## free-standing GeO2(110) thin film (rutile, P42/mnm, 4 cation layers), 2×1 lateral supercell (A = 36 Å²), top and bottom surfaces each carrying 4 HF
r2SCAN+rVV10 results
remark: not checked against measurements
average Bader charge per surface OH group with 2 cation neighbors: -0.59 e